Relaxed structures from a DFT study of these cases:
- C on O's site with added H near the interface of amorphous Al2O3 on amorphous InGa3Zn2O8
- C on O's site near the interface of amorphous Al2O3 on amorphous InGa3Zn2O8

They can include metastable forms and reference structures, such as a clean host or a free molecule. Learned potentials proposed many of the starting structures, and made any amorphous part.

A periodic cell (Al52CGa30HIn10O157Zn20, charge +4, net moment 1 μB), relaxed in r2SCAN:
271
Lattice="11 0 0 0 11 0 0 0 25.3497" pbc="T T T"
Ga 8.303 3.9 0.23
O 7.88 9.384 0.191
O 0.308 9.898 0.283
In 2.545 3.856 0.367
O 5.516 7.113 0.409
Zn 7.501 0.316 0.626
Zn 3.669 0.649 0.683
Ga 5.547 5.218 0.907
Ga 9.595 9.103 0.913
Ga 3.431 7.279 0.995
O 8.893 5.49 1.052
O 5.913 3.234 1.167
O 3.686 5.408 1.16
In 10.958 6.184 1.23
O 1.524 7.702 1.2
O 3.064 2.288 1.648
O 8.991 2.854 1.614
O 0.409 1.019 1.745
Zn 10.931 2.89 1.672
O 3.308 10.109 1.756
Zn 1.473 9.646 1.896
O 6.266 0.379 2.149
O 8.99 10.56 2.115
O 0.722 4.497 2.336
O 9.841 7.786 2.305
Ga 6.032 2.118 2.595
O 6.008 5.55 2.741
Zn 8.258 6.413 2.683
O 3.963 7.79 2.743
O 7.203 8.034 2.931
Ga 10.312 0.392 3.088
Zn 8.661 3.688 3.271
Ga 2.811 2.027 3.422
Ga 5.626 7.298 3.372
In 7.289 10.028 3.407
Ga 3.879 9.923 3.468
O 0.361 9.826 3.565
O 4.638 2.581 3.834
Zn 4.739 4.611 3.825
O 0.932 6.758 3.904
Ga 10.662 8.081 3.941
O 7.235 2.459 3.969
Ga 1.248 4.862 4.058
O 2.872 0.385 4.161
O 9.977 1.823 4.242
O 8.697 5.284 4.257
Zn 2.782 7.175 4.265
O 5.447 9.814 4.41
O 1.735 2.981 4.534
O 3.105 5.251 4.671
O 2.99 8.929 5.014
O 8.547 10.684 4.973
Zn 1.585 10.31 5.056
Ga 8.299 1.533 5.201
O 5.238 7.257 5.191
Ga 5.491 2.503 5.526
O 5.888 4.317 5.585
O 9.979 8.019 5.621
Zn 10.732 2.897 5.721
O 0.499 4.714 5.809
Ga 4.657 8.884 5.97
In 7.796 5.047 6.149
O 6.672 1.28 6.263
Zn 4.801 5.862 6.379
O 8.779 2.92 6.451
In 2.421 3.885 6.477
Zn 10.685 6.329 6.535
O 0.555 10.333 6.646
O 4.028 2.46 6.705
In 9 9.541 6.676
O 4.51 10.476 7.011
O 6.986 9.149 7.232
O 0.904 2.405 7.323
Ga 6.291 10.839 7.419
Zn 1.666 0.626 7.498
O 9.117 5.821 7.501
O 1.232 7.081 7.451
O 3.613 5.102 7.73
O 6.273 6.016 7.692
Ga 0.787 8.793 7.705
O 4.179 8.056 7.771
O 8.656 0.243 8.139
In 7.898 2.26 8.327
Ga 4.388 1.919 8.416
O 10.044 8.871 8.433
Zn 2.815 6.753 8.511
Ga 3.809 9.776 8.663
O 6.039 1.162 8.774
In 6.11 7.817 8.811
O 3.048 0.763 8.854
Ga 5.348 4.827 8.922
O 1.985 9.475 8.884
Ga 0.19 2.663 9.019
O 7.005 3.965 9.12
Zn 8.631 5.121 9.194
O 9.512 3.221 9.477
O 4.361 3.287 9.66
O 1.381 3.915 9.654
O 5.386 9.678 9.684
O 0.04 0.929 9.814
Ga 9.444 7.914 9.847
Ga 9.425 10.957 9.824
O 4.834 6.274 10.006
O 7.705 7.371 10.093
Zn 1.698 10.994 10.215
O 9.944 6.251 10.502
Zn 6.195 0.239 10.565
Ga 2.812 3.223 10.613
O 2.111 6.878 10.63
O 8.105 0.964 10.762
O 9.785 9.466 10.97
In 0.683 5.316 11.162
O 2.799 9.854 11.296
O 2.299 1.67 11.454
Ga 3.783 6.156 11.475
In 9.149 2.623 11.56
Zn 8.162 6.39 11.768
O 2.865 4.569 11.913
Ga 2.107 8.326 11.871
O 5.216 0.913 12.148
O 0.009 3.446 12.104
O 8.207 4.473 12.133
Zn 3.453 0.22 12.454
O 5.484 5.221 12.454
Ga 0.927 1.599 12.75
O 3.547 7.468 12.79
Ga 9.877 9.134 12.801
O 10.114 1.171 13.01
O 8.351 8.002 12.99
O 0.587 8.329 13.001
C 5.409 4.26 13.163
O 0.505 5.708 13.267
O 1.805 0.108 13.552
Ga 6.169 1.118 13.636
Zn 3.427 3.632 13.609
Al 8.044 4.223 13.837
O 7.57 2.423 13.945
Al 0.251 4.094 13.872
O 1.575 2.836 13.98
Al 0.62 7.083 14.322
Ga 7.218 8.727 14.274
O 6.754 10.497 14.303
O 9.63 3.956 14.544
O 9.729 9.926 14.467
Al 3.774 7.528 14.572
O 7.528 5.668 14.709
Ga 9.759 0.78 14.815
H 7.694 2.351 14.93
O 4.2 5.791 14.995
O 5.766 7.698 14.954
O 3.401 9.288 15.057
O 2.111 6.901 15.185
Al 2.057 10.531 15.183
O 5.496 1.492 15.338
O 10.265 7.334 15.429
Al 5.874 5.846 15.534
O 3.28 3.526 15.625
O 0.864 4.364 15.772
O 10.769 1.951 15.9
Al 1.602 2.576 15.872
Al 2.614 5.275 15.864
Al 8.665 6.585 15.872
O 8.109 8.366 15.993
Al 6.56 0.229 16.141
O 8.383 0.454 16.082
O 2.42 1.012 16.083
Al 10.02 9.036 16.071
O 0.722 9.733 16.075
Al 4.771 2.825 16.308
Al 9.984 3.657 16.344
O 5.884 4.204 16.393
O 8.208 2.96 16.634
Al 4.093 9.338 16.698
O 5.75 9.805 16.682
O 9.119 5.212 16.868
O 6.894 6.384 17.049
Al 6.38 8.159 16.965
O 4.406 7.688 17.209
Al 7.438 4.452 17.262
Al 8.299 1.475 17.562
O 2.816 5.408 17.616
O 2.966 10.177 17.615
O 6.641 1.006 17.847
O 4.302 2.093 17.799
O 1.632 2.691 17.818
Al 1.25 9.62 17.822
Al 2.799 1.012 17.987
O 10.315 9.109 18.072
O 10.197 3.367 18.167
O 1.58 7.919 18.215
Al 3.141 7.044 18.298
Al 1.6 4.405 18.469
O 1.043 0.272 18.563
O 9.53 0.857 18.606
Al 0.067 1.873 18.589
O 0.323 5.6 18.559
O 7.002 8.41 18.58
Al 9.641 4.964 18.936
Al 10.956 7.325 18.943
O 7.651 4.741 18.999
Al 7.447 6.725 19.01
O 9.199 6.79 19.004
Al 5.317 1.489 19.171
Al 9.606 10.24 19.36
O 3.572 0.764 19.69
O 4.768 9.121 19.734
Al 6.47 9.629 19.821
O 3.597 6.731 19.95
O 6.143 2.819 20.143
O 6.113 6.342 20.107
O 2.101 4.237 20.174
O 8.171 9.993 20.241
O 0.629 1.923 20.278
O 6.068 0.362 20.37
Al 1.109 0.16 20.474
Al 6.261 4.587 20.53
O 2.078 9.645 20.472
O 9.941 4.696 20.672
O 0.32 7.397 20.674
Al 3.769 10.217 20.696
O 10.571 10.347 20.796
Al 5.038 7.629 20.902
Al 3.103 5.455 21.013
Al 1.458 3.008 21.309
O 4.536 4.5 21.425
O 6.482 8.679 21.447
Al 6.806 1.653 21.468
Al 0.185 5.779 21.602
Al 1.796 8.132 21.563
O 8.444 2.361 21.914
O 3.628 8.422 21.924
O 7.321 4.854 21.998
O 1.936 6.262 22.046
Al 7.851 9.629 21.957
Al 8.987 4.201 22.1
O 1.195 0.363 22.258
O 2.814 2.408 22.285
O 0.562 3.994 22.416
O 4.092 10.958 22.407
Al 4.305 3.255 22.636
Al 10.777 10.206 22.619
O 7.213 0.134 22.749
O 5.777 2.32 22.809
O 9.883 5.953 22.828
O 5.181 6.661 22.806
O 9.281 9.06 22.786
Al 2.652 0.78 23.045
O 0.925 8.823 23.049
Al 6.634 5.827 23.318
Al 8.807 1.706 23.538
Al 4.283 8.019 23.5
Al 5.533 10.886 23.473
Al 9.358 7.443 23.566
O 10.141 0.561 23.884
O 9.366 3.585 23.918
O 7.646 7.15 23.952
Al 0.124 3.982 24.086
O 5.514 9.202 24.074
O 4.184 3.486 24.384
O 2.97 7.978 24.644
O 2.231 0.524 24.699
Al 5.821 2.599 24.733
O 6.658 4.626 24.7
Al 1.142 8.374 24.791
O 5.247 0.865 24.916
O 7.626 1.962 24.855
O 0.985 5.186 25.005
O 10.359 7.694 25.002
Al 6.675 8.227 25.012
O 0.66 2.617 25.082
Al 0.53 0.756 25.242

A periodic cell (Al52CGa30HIn10O157Zn20, charge +4, net moment 1 μB), relaxed in r2SCAN:
271
Lattice="11 0 0 0 11 0 0 0 25.3497" pbc="T T T"
Ga 8.299 3.923 0.244
O 7.871 9.403 0.203
O 0.303 9.919 0.285
In 2.537 3.875 0.379
O 5.507 7.132 0.427
Zn 7.52 0.347 0.63
Zn 3.671 0.659 0.686
Ga 5.536 5.231 0.921
Ga 9.59 9.121 0.919
Ga 3.426 7.296 1.005
O 8.902 5.503 1.073
O 5.891 3.246 1.168
O 3.675 5.425 1.176
In 10.962 6.201 1.24
O 1.519 7.724 1.216
O 3.054 2.295 1.645
O 8.983 2.862 1.617
Zn 10.921 2.903 1.676
O 3.306 10.104 1.738
O 0.403 1.033 1.763
Zn 1.462 9.681 1.902
O 6.255 0.392 2.135
O 8.986 10.585 2.108
O 0.737 4.503 2.326
O 9.836 7.806 2.312
Ga 6.022 2.13 2.594
Zn 8.263 6.417 2.703
O 5.998 5.552 2.753
O 3.961 7.797 2.755
O 7.203 8.032 2.937
Ga 10.296 0.41 3.109
Zn 8.662 3.687 3.283
Ga 2.8 2.024 3.417
Ga 5.625 7.3 3.386
In 7.275 10.034 3.384
Ga 3.873 9.901 3.452
O 0.355 9.846 3.576
O 4.623 2.584 3.829
Zn 4.725 4.615 3.835
O 0.906 6.75 3.906
Ga 10.663 8.1 3.942
O 7.228 2.474 3.961
O 2.88 0.375 4.142
Ga 1.236 4.847 4.06
O 9.953 1.846 4.26
O 8.684 5.281 4.278
Zn 2.76 7.166 4.251
O 5.44 9.777 4.392
O 1.727 2.973 4.536
O 3.085 5.25 4.679
O 8.546 10.689 4.936
O 2.974 8.914 5.009
Zn 1.599 10.325 5.063
Ga 8.264 1.533 5.207
O 5.236 7.227 5.203
Ga 5.448 2.488 5.527
O 5.847 4.301 5.6
O 9.981 8.03 5.627
Zn 10.679 2.905 5.762
O 0.473 4.705 5.803
Ga 4.642 8.854 5.957
O 6.621 1.237 6.204
In 7.755 5.018 6.158
Zn 4.759 5.849 6.404
O 8.725 2.908 6.485
In 2.393 3.869 6.483
Zn 10.645 6.315 6.507
In 8.966 9.54 6.643
O 0.552 10.335 6.639
O 3.991 2.438 6.708
O 4.484 10.439 6.993
O 6.959 9.123 7.206
O 0.873 2.422 7.346
Ga 6.266 10.818 7.379
Zn 1.608 0.635 7.534
O 9.08 5.827 7.492
O 1.149 7.07 7.486
O 6.244 5.98 7.71
Ga 0.757 8.799 7.694
O 3.567 5.088 7.751
O 4.151 8.008 7.761
O 8.649 0.229 8.05
Ga 4.364 1.884 8.412
In 7.891 2.205 8.392
Zn 2.753 6.737 8.498
O 10.018 8.959 8.465
Ga 3.786 9.74 8.64
O 6.017 1.126 8.745
O 3.031 0.721 8.848
In 6.089 7.794 8.8
O 1.974 9.413 8.891
Ga 5.353 4.795 8.95
Ga 0.181 2.627 9.065
O 7.015 3.941 9.149
Zn 8.702 5.019 9.158
O 9.505 3.166 9.539
O 0.066 0.843 9.719
O 4.354 3.256 9.652
O 1.365 3.886 9.702
O 5.354 9.635 9.664
Ga 9.457 10.859 9.723
Ga 9.454 7.902 9.834
O 4.868 6.231 10.059
O 7.69 7.478 10.108
Zn 1.706 10.938 10.229
O 9.936 6.216 10.413
Zn 6.202 0.172 10.536
O 8.123 0.876 10.632
Ga 2.816 3.194 10.625
O 2.078 6.809 10.673
O 9.8 9.415 10.993
In 0.615 5.261 11.199
O 2.784 9.789 11.307
O 2.303 1.633 11.442
Ga 3.764 6.124 11.483
Zn 8.1 6.336 11.608
In 9.053 2.51 11.65
Ga 2.079 8.276 11.899
O 2.913 4.513 11.953
O 5.233 0.839 12.115
O 10.949 3.393 12.129
O 8.264 4.562 12.19
Zn 3.496 0.157 12.44
O 5.534 5.22 12.544
Ga 0.956 1.553 12.754
O 3.539 7.427 12.805
Ga 9.866 9.092 12.814
O 10.177 1.062 12.985
O 0.567 8.281 13.043
O 8.334 7.897 13.07
C 5.521 4.258 13.249
O 0.417 5.664 13.307
O 7.728 2.287 13.446
O 1.857 0.071 13.533
Ga 6.29 1.166 13.533
Zn 3.452 3.592 13.609
Al 8.003 4.02 13.824
Al 0.19 4.031 13.883
H 7.768 6.39 13.949
O 1.56 2.813 13.984
Ga 7.261 8.787 14.314
O 6.752 10.514 14.281
Al 0.573 7.038 14.364
O 9.679 9.914 14.457
O 9.579 3.844 14.604
Al 3.742 7.504 14.582
O 7.636 5.738 14.681
Ga 9.688 0.823 14.777
O 5.83 7.687 14.969
O 4.219 5.809 15.061
O 3.389 9.243 15.07
O 2.092 6.85 15.172
Al 2.078 10.523 15.165
O 5.603 1.576 15.251
O 10.281 7.361 15.541
O 3.317 3.526 15.593
Al 5.875 5.903 15.604
O 0.862 4.324 15.791
O 10.78 1.906 15.932
Al 1.62 2.542 15.861
Al 2.608 5.246 15.871
O 2.483 1.002 16.038
Al 6.557 0.256 16.072
O 8.394 0.413 16.094
Al 8.722 6.676 16.145
O 8.13 8.428 16.061
Al 10.029 9.108 16.08
O 0.727 9.776 16.07
Al 4.838 2.845 16.248
O 5.999 4.223 16.344
Al 10.01 3.6 16.386
O 5.739 9.824 16.626
Al 4.093 9.33 16.703
O 8.315 2.927 16.883
O 9.129 5.163 16.896
O 6.955 6.422 17.049
Al 6.392 8.212 16.974
O 4.421 7.681 17.22
Al 7.479 4.393 17.346
Al 8.285 1.37 17.595
O 2.756 5.386 17.619
O 2.994 10.21 17.612
O 4.376 2.124 17.744
O 6.628 0.934 17.845
O 1.716 2.635 17.79
Al 1.278 9.666 17.811
Al 2.853 1.054 17.956
O 10.335 9.164 18.089
O 10.475 3.489 18.206
O 1.604 7.976 18.207
Al 3.115 7.023 18.277
Al 1.442 4.38 18.419
O 1.065 0.274 18.583
O 9.56 0.899 18.645
Al 0.127 1.862 18.579
O 0.321 5.734 18.553
O 6.973 8.441 18.599
Al 9.671 5.053 18.916
O 9.18 6.875 18.884
Al 10.963 7.429 18.934
O 7.668 4.808 19.043
Al 7.43 6.764 19.043
Al 5.343 1.515 19.152
Al 9.624 10.273 19.39
O 3.616 0.82 19.654
O 4.764 9.163 19.748
Al 6.466 9.668 19.835
O 3.589 6.754 19.928
O 6.164 2.855 20.124
O 2.024 4.257 20.134
O 6.097 6.372 20.125
O 8.175 10.017 20.245
O 0.637 1.926 20.282
O 6.075 0.401 20.382
Al 1.103 0.177 20.5
O 2.103 9.694 20.501
Al 6.245 4.617 20.558
O 9.916 4.788 20.652
O 0.291 7.476 20.674
Al 3.784 10.293 20.677
O 10.573 10.361 20.826
Al 5.013 7.663 20.901
Al 3.061 5.461 20.95
Al 1.433 3.039 21.305
O 4.501 4.52 21.394
Al 6.806 1.694 21.478
O 6.479 8.704 21.453
Al 0.163 5.839 21.582
Al 1.798 8.168 21.571
O 8.452 2.395 21.92
O 3.623 8.407 21.942
O 7.321 4.88 22.012
O 1.91 6.276 22.004
Al 7.846 9.659 21.968
Al 9.002 4.243 22.101
O 1.184 0.392 22.283
O 2.792 2.449 22.289
O 0.494 4.003 22.4
O 4.083 10.991 22.399
Al 4.286 3.3 22.636
Al 10.774 10.23 22.648
O 7.196 0.162 22.752
O 5.772 2.383 22.799
O 9.873 5.992 22.824
O 5.186 6.657 22.838
O 9.271 9.091 22.805
Al 2.646 0.815 23.055
O 0.923 8.843 23.062
Al 6.643 5.844 23.343
Al 8.812 1.75 23.55
Al 4.279 8.01 23.514
Al 5.521 10.892 23.474
Al 9.352 7.472 23.58
O 10.13 0.589 23.903
O 9.357 3.62 23.935
O 7.646 7.17 23.976
Al 0.119 4.002 24.089
O 5.5 9.214 24.081
O 4.173 3.523 24.384
O 2.226 0.548 24.707
Al 5.81 2.625 24.728
O 6.66 4.647 24.722
O 2.961 7.98 24.652
Al 1.14 8.392 24.803
O 5.226 0.895 24.895
O 7.616 1.986 24.855
O 0.984 5.209 24.999
O 10.357 7.713 25.012
Al 6.665 8.246 25.027
O 0.652 2.638 25.089
Al 0.527 0.778 25.254

A periodic cell (Al52CGa30HIn10O157Zn20, charge +4, net moment 1 μB), relaxed in r2SCAN:
271
Lattice="11 0 0 0 11 0 0 0 25.3497" pbc="T T T"
O 7.872 9.374 0.219
Ga 8.338 3.9 0.265
O 0.318 9.914 0.298
In 2.569 3.883 0.391
Zn 7.496 0.314 0.614
O 5.591 7.158 0.611
Zn 3.674 0.646 0.689
Ga 9.603 9.111 0.916
Ga 5.567 5.225 0.96
Ga 3.467 7.315 1.032
O 8.947 5.477 1.097
O 5.871 3.211 1.187
O 3.706 5.437 1.182
In 10.99 6.2 1.223
O 1.543 7.721 1.226
O 3.043 2.281 1.65
O 9.016 2.825 1.618
Zn 10.959 2.901 1.67
O 3.322 10.087 1.749
O 0.414 1.024 1.779
Zn 1.474 9.677 1.913
O 6.257 0.372 2.144
O 8.993 10.567 2.111
O 0.76 4.507 2.323
O 9.858 7.793 2.307
Ga 6.022 2.11 2.613
Zn 8.296 6.383 2.716
O 6.018 5.512 2.808
O 3.977 7.792 2.807
Ga 10.289 0.407 3.112
O 7.267 7.979 3.101
Zn 8.697 3.627 3.293
Ga 2.792 2.011 3.421
Ga 5.648 7.269 3.421
In 7.284 10.01 3.373
Ga 3.89 9.871 3.466
O 0.358 9.842 3.582
O 4.615 2.572 3.843
Zn 4.724 4.599 3.872
O 0.932 6.758 3.942
Ga 10.678 8.093 3.935
O 7.229 2.461 3.979
O 2.905 0.362 4.147
Ga 1.235 4.851 4.058
O 9.922 1.838 4.277
O 8.732 5.229 4.282
Zn 2.791 7.158 4.317
O 5.459 9.757 4.402
O 1.705 2.955 4.537
O 3.075 5.226 4.69
O 8.542 10.677 4.933
Zn 1.617 10.308 5.048
O 3.002 8.911 5.065
Ga 8.236 1.51 5.247
O 5.226 7.191 5.25
Ga 5.421 2.457 5.54
O 5.845 4.269 5.647
O 10.002 8.024 5.632
Zn 10.707 2.875 5.732
O 0.454 4.698 5.798
Ga 4.705 8.861 5.985
In 7.781 4.958 6.132
O 6.586 1.203 6.201
O 8.696 2.888 6.544
In 2.382 3.897 6.484
Zn 4.784 5.819 6.482
Zn 10.632 6.301 6.506
In 8.892 9.477 6.599
O 0.569 10.386 6.622
O 3.952 2.43 6.711
O 4.514 10.448 7.033
O 6.897 9.073 7.168
O 0.875 2.414 7.326
Zn 1.708 0.661 7.457
O 9.062 5.801 7.495
O 1.077 7.097 7.536
Ga 6.313 10.822 7.453
Ga 0.745 8.847 7.652
O 3.509 5.113 7.768
O 6.267 5.877 7.804
O 4.167 7.996 7.806
O 8.512 0.202 8.003
Ga 4.36 1.907 8.412
In 7.884 2.253 8.473
Zn 2.714 6.758 8.492
O 9.991 9.028 8.455
Ga 3.797 9.736 8.653
O 6.024 1.198 8.771
In 6.094 7.773 8.815
O 3.031 0.754 8.863
O 1.975 9.438 8.852
Ga 0.174 2.609 9.03
Ga 5.42 4.794 9.107
Zn 8.728 5.077 9.208
O 7.073 3.976 9.535
O 9.516 3.156 9.565
O 5.399 9.666 9.636
Ga 9.464 10.783 9.604
O 0.023 0.843 9.713
O 4.355 3.279 9.665
O 1.343 3.869 9.689
Ga 9.515 7.922 9.844
O 4.911 6.26 10.133
O 7.731 7.551 10.087
Zn 1.682 10.943 10.19
O 9.941 6.239 10.44
Zn 6.21 0.174 10.549
O 8.145 0.789 10.587
Ga 2.797 3.195 10.612
O 2.086 6.832 10.653
O 9.91 9.441 10.967
In 0.627 5.26 11.175
O 2.809 9.806 11.248
O 2.29 1.633 11.436
H 7.485 4.404 11.406
Ga 3.739 6.133 11.501
In 9.158 2.283 11.646
Zn 8.081 6.684 11.791
O 2.842 4.527 11.928
Ga 2.096 8.306 11.878
O 5.244 0.854 12.108
O 10.874 3.389 12.132
O 8.089 4.765 12.094
Zn 3.521 0.142 12.412
O 5.445 5.127 12.518
Ga 0.986 1.501 12.772
O 3.541 7.454 12.802
Ga 9.936 9.247 12.817
O 10.211 0.955 13.013
O 8.373 8.139 13.009
O 0.592 8.32 13.016
O 7.67 2.427 13.24
C 5.386 4.181 13.246
O 0.424 5.665 13.263
O 1.888 0.033 13.518
Ga 6.307 1.208 13.522
Zn 3.389 3.55 13.586
Al 7.959 4.124 13.807
Al 0.175 4.041 13.872
O 1.53 2.8 13.963
Al 0.597 7.051 14.306
Ga 7.23 8.798 14.302
O 6.782 10.559 14.267
O 9.547 3.882 14.548
O 9.728 9.93 14.525
Al 3.78 7.52 14.588
O 7.544 5.637 14.69
Ga 9.746 0.783 14.861
O 5.797 7.707 14.938
O 4.223 5.801 15.027
O 2.101 6.865 15.144
O 3.413 9.264 15.067
O 5.619 1.608 15.23
Al 2.09 10.504 15.166
O 10.264 7.327 15.427
Al 5.906 5.859 15.527
O 3.278 3.525 15.578
O 0.83 4.338 15.74
Al 2.612 5.256 15.832
O 10.765 1.949 15.926
Al 1.599 2.561 15.858
Al 8.658 6.584 15.856
O 2.44 1.009 16.016
O 8.119 8.374 16
Al 6.555 0.277 16.066
O 8.368 0.488 16.09
Al 10.04 9.023 16.09
O 0.745 9.733 16.062
Al 4.815 2.862 16.232
Al 9.982 3.668 16.372
O 5.93 4.222 16.395
O 5.762 9.824 16.61
Al 4.108 9.353 16.708
O 8.3 3.001 16.874
O 9.137 5.248 16.892
Al 6.4 8.182 16.935
O 6.903 6.409 17.04
O 4.378 7.694 17.189
Al 7.449 4.486 17.314
Al 8.263 1.444 17.592
O 2.704 5.387 17.578
O 2.991 10.238 17.597
O 4.356 2.108 17.708
O 1.696 2.645 17.774
Al 1.275 9.676 17.795
O 6.619 0.957 17.852
Al 2.828 1.077 17.934
O 10.297 9.164 18.062
O 10.478 3.524 18.188
Al 3.063 7.022 18.213
O 1.573 7.999 18.22
Al 1.401 4.395 18.411
O 1.044 0.272 18.574
O 9.545 0.932 18.626
Al 0.114 1.883 18.576
O 0.303 5.765 18.569
O 6.96 8.449 18.571
Al 9.648 5.089 18.933
O 7.665 4.831 19.035
Al 7.429 6.78 19.045
O 9.173 6.896 19.049
Al 10.934 7.449 18.974
Al 5.328 1.56 19.135
Al 9.612 10.299 19.366
O 3.569 0.902 19.642
O 4.739 9.229 19.67
O 3.572 6.75 19.85
Al 6.463 9.704 19.784
O 6.171 2.858 20.129
O 2.028 4.258 20.112
O 6.076 6.385 20.125
O 8.153 10.076 20.23
O 0.641 1.929 20.271
O 5.984 0.402 20.38
Al 1.114 0.177 20.494
Al 6.247 4.63 20.563
O 2.17 9.726 20.552
Al 3.834 10.412 20.63
O 9.938 4.752 20.655
O 0.322 7.491 20.699
Al 4.962 7.729 20.709
O 10.587 10.339 20.794
Al 3.069 5.47 20.916
Al 1.455 3.036 21.292
O 4.504 4.538 21.38
O 6.449 8.69 21.382
Al 6.785 1.681 21.498
Al 0.18 5.828 21.579
Al 1.834 8.165 21.575
O 8.447 2.369 21.933
O 3.683 8.255 21.92
Al 7.817 9.634 21.941
O 7.335 4.872 22.018
O 1.924 6.255 21.992
Al 9.014 4.223 22.094
O 1.163 0.416 22.279
O 2.817 2.446 22.28
O 0.52 3.986 22.401
O 4.071 10.957 22.401
Al 10.774 10.222 22.63
O 7.143 0.123 22.722
Al 4.292 3.334 22.652
O 5.776 2.407 22.809
O 9.893 5.978 22.822
O 9.261 9.078 22.772
Al 2.64 0.812 23.048
O 0.951 8.854 23.064
O 5.15 6.455 23.192
Al 6.692 5.778 23.408
Al 4.298 7.913 23.514
Al 5.503 10.825 23.48
Al 8.84 1.757 23.566
Al 9.372 7.464 23.567
O 10.132 0.566 23.909
O 9.379 3.602 23.937
O 7.68 7.141 23.991
Al 0.146 3.986 24.085
O 5.515 9.144 24.063
O 4.183 3.493 24.406
O 2.233 0.533 24.704
Al 5.817 2.594 24.74
O 2.99 7.999 24.672
O 6.723 4.604 24.788
Al 1.171 8.401 24.808
O 5.239 0.851 24.893
O 7.626 1.953 24.857
O 1.01 5.192 24.996
O 10.382 7.714 24.999
Al 6.676 8.201 25.037
O 0.661 2.621 25.092
Al 0.535 0.766 25.258
